Relaxed structures from a DFT study of these cases:
- bulk wurtzite Al0.67Sc0.33N; ordered alloy with zigzag chains of the rarer cation, stress-free
- bulk bcc Mo; stress-free
- a shorted capacitor of wurtzite Al0.67Sc0.33N (0001) between Mo(110) electrodes; 8 cation planes thick, ordered alloy with zigzag chains of the rarer cation, bcc Mo strained to fit the film, abrupt single-domain model

They can include metastable forms, forms that only their symmetry keeps from distorting, and reference structures, such as a clean host or a free molecule. Many lattices were held, and may come from another functional. Learned potentials proposed many of the starting structures, and made any amorphous part.

A periodic stack of film and electrode (48 Al, 48 Mo, 72 N, 12 Ru and 24 Sc atoms), relaxed in r2SCAN+rVV10 with its third lattice vector free:
204
Lattice="5.6364 0 0 -2.8182 14.7152 0 -1.5264 4.4563 31.029" pbc="T T T"
Al -0.173 3.249 0.001
Al -0.042 6.542 0.025
N 2.891 1.804 1.816
N 0.035 3.098 1.841
N 3.023 11.652 1.805
N 0.178 12.862 1.786
N 0.084 6.64 1.892
N 2.893 7.968 1.868
N 2.616 4.867 2.095
N -0.112 9.776 2.05
N 2.66 14.736 2.059
Sc 1.998 9.817 2.29
Sc -0.861 14.666 2.278
Sc -0.93 4.894 2.388
Al 1.922 13.028 2.447
Al 4.648 1.673 2.49
Al 1.815 3.195 2.485
Al 1.846 6.558 2.505
Al -0.949 8.103 2.45
Al -0.874 11.466 2.459
N -1.022 8.007 4.333
N -0.991 11.575 4.325
N 1.82 12.912 4.317
N 4.581 1.771 4.351
N 1.752 3.076 4.351
N 1.787 6.666 4.374
N -0.815 4.884 4.547
N 2.061 9.801 4.476
N -0.777 14.681 4.466
Sc -0.027 9.782 4.814
Sc -2.862 14.703 4.821
Al 2.809 1.641 4.948
Sc 2.728 4.87 4.866
Al 2.84 8.12 4.935
Al 2.862 11.469 4.927
Al 0.04 13.02 4.93
Al -0.015 3.204 4.969
Al 0.003 6.567 4.956
N 2.889 1.75 6.828
N 0.072 3.104 6.841
N 0.081 6.669 6.832
N 2.906 8.019 6.819
N 2.922 11.578 6.806
N 0.102 12.92 6.808
N 2.659 4.881 7.021
N -0.13 9.792 6.984
N -2.957 14.7 6.989
Sc -0.887 4.893 7.345
Sc 1.951 9.8 7.34
Al 4.675 1.651 7.429
Al 1.854 3.2 7.438
Al 1.863 6.575 7.426
Al -0.95 8.123 7.421
Al -0.935 11.469 7.409
Al 1.88 13.02 7.414
Sc -0.879 14.682 7.357
N 4.603 1.755 9.31
N 1.785 3.104 9.315
N 1.792 6.675 9.308
N -1.026 8.021 9.302
N -1.019 11.573 9.292
N 1.797 12.919 9.298
N -0.802 4.893 9.503
N 2.027 9.798 9.491
N -0.801 14.69 9.509
Sc 2.746 4.892 9.833
Sc -0.059 9.795 9.835
Sc -2.888 14.694 9.848
Al 2.825 1.66 9.914
Al 0.003 3.208 9.91
Al 0.011 6.577 9.91
Al 2.834 8.119 9.912
Al 2.84 11.474 9.906
Al 0.018 13.009 9.912
N 2.902 1.762 11.789
N 0.083 3.112 11.786
N 0.089 6.678 11.788
N 2.912 8.018 11.789
N 2.916 11.574 11.783
N 0.094 12.907 11.79
N 2.675 4.894 12.004
N -0.138 9.796 11.991
N -2.963 14.694 12.015
Sc -0.865 4.9 12.317
Sc 1.953 9.796 12.328
Sc -0.859 14.689 12.316
Al 1.86 3.203 12.391
Al 1.865 6.587 12.4
Al -0.95 8.117 12.408
Al -0.952 11.473 12.411
Al 1.867 12.997 12.407
Al 1.861 16.391 12.394
N 1.779 3.097 14.262
N 1.786 6.694 14.275
N -1.028 8.014 14.282
N -1.038 11.577 14.286
N 1.783 12.886 14.281
N 1.778 16.5 14.263
N -0.783 4.904 14.495
N 2.035 9.793 14.482
N -0.776 14.691 14.484
Sc 2.737 4.897 14.749
Sc -2.898 14.693 14.73
Sc -0.062 9.796 14.811
Al 0.011 3.208 14.876
Al 0.022 6.593 14.907
Al 2.84 8.117 14.908
Al 2.833 11.466 14.922
Al 0.016 12.999 14.903
Al 0.011 16.388 14.875
N 0.08 3.09 16.753
N 0.101 6.711 16.8
N 2.922 7.996 16.788
N 2.901 11.581 16.817
N 0.083 12.883 16.79
N -3.03 14.69 16.824
N 0.081 16.509 16.755
N 2.615 4.894 16.862
N -0.184 9.798 16.926
Al 1.85 3.236 17.343
Sc -0.93 4.907 17.262
Sc -0.917 14.703 17.258
Al 1.865 16.348 17.322
Al 1.888 6.554 17.398
Al -0.945 8.147 17.435
Sc 1.91 9.778 17.382
Al -0.955 11.448 17.436
Al 1.864 13.044 17.375
Ru 0.46 16.997 19.477
Ru -2.32 17.091 19.536
Ru 2.286 4.78 19.552
Ru 1.975 14.68 19.561
Ru 0.603 7.138 19.687
Ru 3.501 7.196 19.747
Ru -0.665 9.745 19.654
Ru -2.324 12.154 19.682
Ru 0.471 12.344 19.665
Ru -0.557 4.71 19.771
Ru -0.973 14.666 19.774
Ru 2.117 9.601 19.916
Mo 1.116 3.586 21.711
Mo 3.848 3.556 21.669
Mo 2.073 6.037 21.73
Mo 2.014 13.318 21.739
Mo -2.548 15.791 21.69
Mo 0.3 15.777 21.667
Mo -0.75 6.065 21.8
Mo 0.274 8.482 21.802
Mo -1.729 10.852 21.785
Mo 1.048 10.921 21.756
Mo -0.84 13.258 21.773
Mo 3.109 8.448 21.885
Mo 0.199 4.774 23.946
Mo -1.701 14.576 23.937
Mo 1.1 14.577 23.946
Mo -3.598 17.044 23.913
Mo -0.768 17.032 23.93
Mo 3.008 4.775 23.978
Mo 1.158 7.223 24.037
Mo 2.104 9.679 24.045
Mo -2.672 12.115 23.997
Mo 0.162 12.119 24.001
Mo -1.653 7.221 24.059
Mo -0.705 9.686 24.073
Mo 2.021 13.371 26.143
Mo -2.701 15.83 26.111
Mo 2.083 5.981 26.241
Mo 1.202 10.906 26.242
Mo -0.788 13.357 26.164
Mo 0.124 15.802 26.222
Mo -1.741 18.233 26.184
Mo 1.102 18.246 26.164
Mo -0.71 5.983 26.266
Mo 3.087 8.433 26.287
Mo 0.258 8.466 26.29
Mo -1.636 10.92 26.263
Mo -2.061 14.791 28.25
Mo 2.934 4.846 28.32
Mo 0.307 12.07 28.348
Mo 0.172 4.576 28.447
Mo -1.465 7.114 28.445
Mo 2.344 9.62 28.406
Mo -0.795 17.021 28.364
Mo 1.204 7.251 28.494
Mo -0.726 9.736 28.48
Mo -2.625 12.316 28.47
Mo 0.766 14.384 28.541
Mo -3.805 17.006 28.501
N 2.882 6.311 30.14
N -2.437 16.087 30.105
N 0.016 7.454 30.303
N 0.179 11.102 30.334
N 0.369 17.397 30.267
N -2.544 12.449 30.533
N -2.442 9.383 30.666
N 0.603 14.285 30.764
N -2.357 19.128 30.778
Sc 4.038 4.529 30.908
Sc 1.097 9.295 30.943
Sc -1.506 14.219 30.879
Al 1.178 6.094 30.99
Al 1.305 12.543 31.012
Al 1.403 15.95 30.988
Al -1.449 17.509 30.958

A periodic stack of film and electrode (48 Al, 48 Mo, 72 N, 12 Ru and 24 Sc atoms), relaxed in r2SCAN+rVV10 with its third lattice vector free:
204
Lattice="5.6364 0 0 -2.8182 14.7152 0 2.0562 3.1599 31.173" pbc="T T T"
Al -0.093 13.075 0.006
N 0.02 6.704 1.835
N 2.871 7.999 1.843
N 2.881 11.651 1.816
N 2.861 1.826 1.851
N 0.059 3.111 1.862
N 0.068 12.914 1.859
N 2.595 4.916 2.108
N -0.206 9.807 2.072
N 2.604 14.718 2.103
Sc 4.701 4.899 2.323
Sc 1.913 9.821 2.291
Sc -0.923 14.731 2.313
Al 4.631 1.694 2.462
Al 1.81 3.231 2.488
Al 1.794 6.599 2.466
Al -1.01 8.123 2.477
Al -0.997 11.499 2.461
Al 1.823 13.037 2.49
N 4.549 1.798 4.341
N 1.72 6.711 4.341
N -1.088 8.031 4.349
N -1.081 11.601 4.335
N 1.732 3.125 4.36
N 1.74 12.927 4.355
N 4.787 4.912 4.517
N 1.982 9.822 4.491
N -0.838 14.72 4.509
Sc 2.696 4.919 4.815
Sc -0.105 9.816 4.814
Sc 2.706 14.726 4.811
Al 2.776 1.683 4.937
Al -0.049 3.236 4.939
Al -0.051 6.587 4.939
Al 2.769 8.146 4.931
Al 2.783 11.488 4.939
Al -0.041 13.043 4.933
N 2.846 1.785 6.818
N 0.025 3.131 6.821
N 0.022 6.688 6.82
N 2.841 8.04 6.814
N 2.854 11.591 6.82
N 0.033 12.936 6.814
N 2.611 4.913 7.004
N -0.197 9.814 7.001
N 2.618 14.721 6.995
Sc 4.696 4.908 7.321
Sc 1.885 9.818 7.328
Sc -0.932 14.718 7.313
Al 4.625 1.681 7.407
Al 1.806 3.23 7.407
Al 1.803 6.591 7.407
Al 4.622 8.138 7.404
Al -1.003 11.493 7.412
Al 1.813 13.042 7.404
N 4.549 1.781 9.289
N 1.73 3.125 9.295
N 1.723 6.693 9.29
N 4.542 8.035 9.288
N -1.079 11.596 9.299
N 1.737 12.941 9.289
N 4.773 4.906 9.502
N 1.963 9.819 9.5
N -0.851 14.717 9.481
Sc 2.679 4.91 9.799
Sc -0.127 9.81 9.8
Sc 2.7 14.721 9.796
Al 2.773 1.68 9.889
Al 5.586 3.219 9.889
Al -0.055 6.593 9.884
Al 2.766 8.132 9.888
Al 2.776 11.503 9.891
Al -0.038 13.044 9.891
N 2.85 1.776 11.772
N 5.661 3.113 11.77
N 0.018 6.696 11.762
N 2.839 8.032 11.767
N 2.857 11.606 11.774
N 0.044 12.948 11.776
N 2.596 4.91 11.987
N -0.2 9.808 11.98
N 2.628 14.724 11.967
Sc 4.705 4.904 12.248
Sc 1.897 9.821 12.267
Sc -0.931 14.72 12.302
Al 4.624 1.676 12.382
Al 1.799 3.21 12.366
Al 1.786 6.603 12.37
Al 4.612 8.125 12.371
Al -0.998 11.502 12.358
Al 1.822 13.051 12.377
N 1.722 3.099 14.243
N 4.579 11.601 14.23
N 4.545 1.773 14.269
N 1.69 6.72 14.251
N 4.518 8.019 14.251
N 1.76 12.957 14.259
N 4.784 4.897 14.412
N 1.983 9.832 14.455
N -0.849 14.72 14.504
Sc 2.675 4.912 14.671
Sc -0.12 9.8 14.709
Al 5.587 3.228 14.843
Al 2.813 11.51 14.834
Sc 2.7 14.73 14.819
Al 2.774 1.695 14.887
Al 5.551 6.58 14.855
Al 2.751 8.133 14.859
Al -0.023 13.029 14.854
N 5.66 3.124 16.726
N 5.585 6.684 16.75
N 2.941 11.613 16.712
N 0.089 12.897 16.721
N 2.86 1.826 16.789
N 2.536 4.918 16.768
N 2.806 8.021 16.764
N -0.18 9.781 16.857
N 2.607 14.727 17.029
Sc 1.898 9.85 17.209
Al 1.793 3.286 17.339
Sc 4.612 4.885 17.271
Al 1.739 6.543 17.3
Al 1.864 13.009 17.345
Sc -0.884 14.692 17.298
Al 4.592 8.173 17.356
Al 4.722 11.44 17.352
Al 1.824 16.423 17.386
Mo 2.335 14.686 19.601
Mo 1.48 4.929 19.843
Mo 0.362 9.838 19.824
Mo 3.25 2.401 19.859
Mo 6.084 2.527 19.869
Mo 5.224 7.269 19.922
Mo 2.399 7.399 19.905
Mo 1.293 12.275 19.93
Mo 3.241 9.846 19.997
Mo 4.108 12.318 19.97
Mo 4.238 4.872 20.064
Mo -0.518 14.696 20.054
Mo 1.399 15.953 22.043
Mo 2.322 3.662 22.08
Mo 5.173 3.676 22.077
Mo 6.139 6.137 22.093
Mo 3.28 6.151 22.102
Mo 1.379 8.59 22.088
Mo 4.235 8.597 22.09
Mo 2.263 11.017 22.091
Mo 5.121 11.039 22.091
Mo 0.435 13.5 22.091
Mo 3.195 13.486 22.099
Mo 4.143 15.936 22.053
Mo 1.409 4.894 24.298
Mo 4.228 4.897 24.311
Mo 2.346 7.375 24.315
Mo 5.156 7.363 24.327
Mo 0.405 9.805 24.338
Mo 3.27 9.817 24.334
Mo 1.313 12.251 24.317
Mo 4.132 12.264 24.303
Mo -0.526 14.713 24.303
Mo 2.267 14.717 24.308
Mo 0.447 17.16 24.294
Mo 3.254 17.161 24.309
Mo 3.219 6.104 26.537
Mo 6.101 6.145 26.489
Mo 2.193 11.046 26.468
Mo 0.289 13.504 26.521
Mo 4.121 15.909 26.482
Mo 2.389 3.628 26.55
Mo 5.192 3.689 26.569
Mo 4.308 8.541 26.643
Mo 1.495 8.606 26.592
Mo 4.964 11.082 26.635
Mo 3.112 13.492 26.583
Mo 1.348 15.945 26.609
Ru 1.524 5.012 28.525
Ru 4.531 5.384 28.5
Ru 3.338 10.046 28.522
Ru 1.567 12.331 28.46
Ru -0.116 15.065 28.518
Ru 3.815 17.155 28.559
Ru 3.076 7.436 28.722
Ru 6.046 7.558 28.655
Ru 5.985 10.06 28.701
Ru 4.294 12.746 28.678
Ru 0.967 17.601 28.704
Ru 2.403 14.945 28.833
N 0.925 11.167 30.412
N 3.685 16.013 30.386
N 3.777 6.31 30.468
N 0.987 14.766 30.517
N 6.626 4.893 30.605
N 3.72 9.881 30.573
N 3.975 3.168 30.942
N 1.141 8.022 30.887
N 4.032 12.966 30.934
Al 4.829 4.836 31.145
Sc 4.702 8.102 31.098
Al 1.96 9.717 31.124
Al 4.798 11.292 31.139
Sc 1.95 12.956 31.071
Al 4.821 14.631 31.121
Sc 4.729 17.841 31.086
Al 1.986 6.355 31.156
